Calculated properties

| Crystal | Symmetry | Functional | Result |
|---|---|---|---|
| C8H8INO | P2_1/c, No. 14 | r2SCAN+rVV10 | average QTAIM atomic volume of C 10.1 Å3; average QTAIM atomic volume of H 6.1 Å3; average QTAIM atomic volume of O 17.6 Å3; average QTAIM atomic volume of N 13.5 Å3; average QTAIM atomic volume of I 48.5 Å3 |
| CaMg2Zn2In2 | R-3m, No. 166 | r²SCAN | average QTAIM atomic volume of Ca 15.4 Å3; average QTAIM atomic volume of Mg 9.0 Å3; average QTAIM atomic volume of Zn 24.5 Å3; average QTAIM atomic volume of In 39.0 Å3 |
| RbPbMnCl5 | C2/c | r2SCAN+U+rVV10 | average QTAIM atomic volume of Rb 29.3 Å3; average QTAIM atomic volume of Pb 24.4 Å3; average QTAIM atomic volume of Mn 14.4 Å3; average QTAIM atomic volume of Cl 36.2 Å3 |
| NiPtO4 | Cmmm | r2SCAN+U | average QTAIM atomic volume of Ni 8.0 Å3; average QTAIM atomic volume of Pt 11.5 Å3; average QTAIM atomic volume of O 10.8 Å3 |
| Zr3ZnAl | Cmcm, No. 63 | r²SCAN | average QTAIM atomic volume of Zr 18.4 Å3; average QTAIM atomic volume of Zn 20.2 Å3; average QTAIM atomic volume of Al 23.0 Å3 |
| Mg5SnCl12 | C2/m, No. 12 | r2SCAN+rVV10 | average QTAIM atomic volume of Mg 5.5 Å3; average QTAIM atomic volume of Sn 21.0 Å3; average QTAIM atomic volume of Cl 30.8 Å3 |
| C11H17CoNO7S2 | C2/c, No. 15 | r2SCAN+rVV10 | average QTAIM atomic volume of N 11.4 Å3; average QTAIM atomic volume of H 5.6 Å3; average QTAIM atomic volume of Co 9.2 Å3; average QTAIM atomic volume of C 9.9 Å3; average QTAIM atomic volume of O 16.4 Å3; average QTAIM atomic volume of S 14.2 Å3 |
| YbCrPoO6 | P-31c | r²SCAN | average QTAIM atomic volume of Yb 12.8 Å3; average QTAIM atomic volume of Cr 7.1 Å3; average QTAIM atomic volume of Po 12.6 Å3; average QTAIM atomic volume of O 13.5 Å3 |
| SrCaGe2O6 | C2/c, No. 15 | r²SCAN | average QTAIM atomic volume of Sr 16.2 Å3; average QTAIM atomic volume of Ca 12.5 Å3; average QTAIM atomic volume of Ge 8.3 Å3; average QTAIM atomic volume of O 16.3 Å3 |
| BaZnNiF7 | P21/c | r2SCAN+U | average QTAIM atomic volume of Ba 23.1 Å3; average QTAIM atomic volume of Zn 8.5 Å3; average QTAIM atomic volume of Ni 7.1 Å3; average QTAIM atomic volume of F 12.7 Å3 |
| MgGa2F6 | C2/c, No. 15 | r²SCAN | average QTAIM atomic volume of Mg 4.6 Å3; average QTAIM atomic volume of Ga 12.5 Å3; average QTAIM atomic volume of F 14.2 Å3 |
| BaCaSn | P4/nmm, No. 129 | r²SCAN | average QTAIM atomic volume of Ba 35.1 Å3; average QTAIM atomic volume of Ca 16.9 Å3; average QTAIM atomic volume of Sn 64.9 Å3 |
| Ca5Al2Sn | I4/mcm, No. 140 | r²SCAN | average QTAIM atomic volume of Ca 17.7 Å3; average QTAIM atomic volume of Al 46.3 Å3; average QTAIM atomic volume of Sn 68.8 Å3 |
| KYGeS4 | P2_1, No. 4 | r2SCAN+rVV10 | average QTAIM atomic volume of K 21.6 Å3; average QTAIM atomic volume of Y 14.7 Å3; average QTAIM atomic volume of Ge 12.0 Å3; average QTAIM atomic volume of S 31.4 Å3 |
| LiMnHP2O7 | P-1 | r2SCAN+U | average QTAIM atomic volume of Li 3.9 Å3; average QTAIM atomic volume of Mn 10.1 Å3; average QTAIM atomic volume of H 1.2 Å3; average QTAIM atomic volume of P 2.8 Å3; average QTAIM atomic volume of O 15.3 Å3 |
| Cs2PuO5 | P4/mmm | r2SCAN+rVV10 | average QTAIM atomic volume of Cs 35.0 Å3; average QTAIM atomic volume of Pu 12.3 Å3; average QTAIM atomic volume of O 16.5 Å3 |
| Cs5AtBr4 | Immm | r2SCAN+rVV10 | average QTAIM atomic volume of Cs 41.6 Å3; average QTAIM atomic volume of At 66.1 Å3; average QTAIM atomic volume of Br 49.7 Å3 |
| Tl3Bi2NpSe6 | C2/m, No. 12 | r2SCAN+rVV10 | average QTAIM atomic volume of Tl 30.7 Å3; average QTAIM atomic volume of Bi 24.0 Å3; average QTAIM atomic volume of Np 22.4 Å3; average QTAIM atomic volume of Se 32.4 Å3 |
| Ag2MgSnSe4 | I-42m, No. 121 | r2SCAN+rVV10 | average QTAIM atomic volume of Ag 23.7 Å3; average QTAIM atomic volume of Mg 7.1 Å3; average QTAIM atomic volume of Sn 21.6 Å3; average QTAIM atomic volume of Se 34.9 Å3 |
| Cu5Ga3 | Cmcm | r²SCAN | average QTAIM atomic volume of Cu 12.3 Å3; average QTAIM atomic volume of Ga 13.3 Å3 |
| LiBiNiF6 | P4_2nm, No. 102 | r2SCAN+U | average QTAIM atomic volume of Li 3.2 Å3; average QTAIM atomic volume of Bi 17.3 Å3; average QTAIM atomic volume of Ni 8.9 Å3; average QTAIM atomic volume of F 14.8 Å3 |
| TlMnSe2 | R-3m, No. 166 | r²SCAN | average QTAIM atomic volume of Tl 28.0 Å3; average QTAIM atomic volume of Mn 11.7 Å3; average QTAIM atomic volume of Se 27.9 Å3 |
| MgCu2Al | P6_3/mmc, No. 194 | r²SCAN | average QTAIM atomic volume of Mg 5.8 Å3; average QTAIM atomic volume of Cu 20.9 Å3; average QTAIM atomic volume of Al 11.2 Å3 |
| MgHg2Se3 | Imm2, No. 44 | r2SCAN+rVV10 | average QTAIM atomic volume of Mg 6.9 Å3; average QTAIM atomic volume of Hg 27.0 Å3; average QTAIM atomic volume of Se 35.6 Å3 |